DFT results

HISS predicts that rhombohedral AlB₄N₄P (space group R3m) has a computed band gap of 0.92 eV.

vdW-DF-C09 predicts that Al3PSb2 (space group I-4m2) (+1% biaxial strain in the (110) plane, other dimensions held) has a computed band gap of 0.86 eV.

HSE06 predicts that tetragonal Y₂BiO₂ (space group I4/mmm) (+4.5% uniaxial strain along [100]) has a computed band gap of 0.00 eV. Experiment gives unstrained Y2BiO2 (I4/mmm) a band gap of 0 eV (a metal, no gap).

WC predicts that NbPt2 (space group I4/mmm) has a computed band gap of 0.00 eV.

r2SCAN+D3(BJ) predicts that triclinic CdHg₅S₂Se₄ (space group P1) has a computed band gap of 0.00 eV.

evGW@r2SCAN gives monoclinic ordered BiPTe₂I₁.₅Br₀.₅ (space group Cm) a computed band gap of 1.18 eV.

r2SCAN predicts that orthorhombic HfNb₄Mo (space group Amm2) has a computed band gap of 0.00 eV.

mTASK predicts that Rb3YBr6 (space group R-3) has a computed band gap of 6.65 eV.